r²SCAN run on MgCdW2O8 (space group P2), +3.6% uniaxial strain along [001] (remark: doubtful) finished: mean electron mass = 3.01 m_e
LDA run on O6SSn3 (space group Cmcm), cell parameters taken from Pb3SO6 finished: mean electron mass = 0.86 m_e